Simulation summary

- V6SiC3 in P21/m: DFT (r2SCAN) V/N 10.8 Å^3/atom
- FeMn<sub>2</sub>KO<sub>6</sub> in Cmcm: r2SCAN+U shear modulus μ 35 GPa, elastic modulus (E) 90 GPa
- Cs3SrSiS4I in C2/c: hybrid DFT (HSE06) calculated energy band gap 4.14 eV
- B2 NiAl in Pm-3m: DFT (r2SCAN) shear modulus μ 85 GPa, elastic modulus (E) 220 GPa [experiment: shear modulus = 71.5 GPa (B2, 298 K), Young's modulus = 190 GPa]
- GaSb<sub>3</sub>O<sub>6</sub> in P2<sub>1</sub>/c: r2SCAN+rVV10 with the gap of HSE06, with independent particles imaginary part of the film's refractive index at 193 nm 1.12, n (film, λ = 193 nm) 2.34
- ilmenite SnZnO<sub>3</sub>: G0W0@r2SCAN offset of the lowest direct bandgap above the fundamental bandgap in one-shot GW before excitonic corrections 0.11 eV
- BaSrPH in P21/c: r2SCAN+rVV10 density ρ 4.08 g/cm3, energy above the convex hull of competing phases 4 meV per atom, cohesive energy of the solid 3.58 eV per atom
- IrTcSi<sub>3</sub> in Pbcn, temperature: 300: DFT (r2SCAN) phonon thermal conductivity κ<sub>ph</sub> in the direction where it is highest, from the Boltzmann equation with r2SCAN at 300 K 4.67 W/m·K, isotopically pure average lattice thermal conductivity at 300 K (r2SCAN, BTE) 4.01 W/m·K, four-phonon scattering fraction for heat-carrying modes at 300 K from the Boltzmann transport equation with r2SCAN 11.0 %, cutoff MFP giving half of the total lattice thermal conductivity at 300 K by the BTE with the r2SCAN meta-GGA 44.9 nm, κ<sub>ph</sub>,a (300 K, r2SCAN BTE) 3.15 W/m·K, κ<sub>L</sub>,c(300 K) from DFT (r2SCAN) + phonon BTE 4.67 W/m·K
- AuSrSb in P6<sub>3</sub>/mmc: DFT (r2SCAN) shear modulus μ 31 GPa, elastic modulus (E) 77 GPa
- Hf<sub>3</sub>CeO<sub>8</sub> in P-1: Boltzmann equation in r2SCAN proportion of κ<sub>L</sub> due to wave-like phonon tunnelling at 300 K (Boltzmann equation, r2SCAN) 18.18 %, r2SCAN Boltzmann-transport lattice thermal conductivity anisotropy (highest/lowest direction) at 300 K 1.36, lowest directional κ<sub>L</sub> at 300 K (r2SCAN) 2.80 W/m·K, average relative linewidth ⟨Γ/ω⟩ at 300 K from the r2SCAN phonon Boltzmann equation 2.83 %, BTE-calculated mean phonon thermal conductivity κ<sub>ph</sub> at 300 K using the r²SCAN functional 3.28 W/m·K
- Zr<sub>3</sub>S<sub>4</sub> in R3m, NM calculation: DFT (r2SCAN) formation enthalpy -1.73 eV per atom
- zeta-Nb<sub>2</sub>O<sub>5</sub>: DFT (r2SCAN) density ρ 5.22 g/cm3, energy above the convex hull of competing phases -75 meV per atom, cohesive energy of the solid 6.76 eV per atom [experiment: density = 5.29 g/cm³ (B, X-ray); Nb2O5 (phase not stated): cohesive energy = 6.85 eV per atom (atomization enthalpy at 298 K, from measured heats, thermochemical cycle)]